DFT results

1. Sr2BiFeO6 (P21/m): spin-polarised G0W0 from r²SCAN lowest empty d level relative to the conduction band minimum (G0W0 on top of r²SCAN) 0.70 eV
2. In<sub>2</sub>VTe<sub>4</sub> (P-3m1), start: r²SCAN: spin-polarised G0W0 from r²SCAN lowest empty d level relative to the conduction band minimum (G0W0 on top of r²SCAN) 2.11 eV
3. SrNi<sub>2</sub>O<sub>4</sub> (P-1), start: r²SCAN: spin-polarised G0W0 from r²SCAN lowest empty d level relative to the conduction band minimum (G0W0 on top of r²SCAN) 0.00 eV
4. Ni<sub>2</sub>Sn<sub>3</sub>O<sub>8</sub> (R-3m), start: r²SCAN: spin-polarised G0W0 from r²SCAN lowest empty d level relative to the conduction band minimum (G0W0 on top of r²SCAN) 0.70 eV
5. LiBi2OsO6 (R3), start: r²SCAN: spin-polarised G0W0 from r²SCAN lowest empty d level relative to the conduction band minimum (G0W0 on top of r²SCAN) 0.00 eV
6. NaRuO<sub>3</sub> (Pnma), start: r²SCAN: spin-polarised G0W0 from r²SCAN lowest empty d level relative to the conduction band minimum (G0W0 on top of r²SCAN) 0.00 eV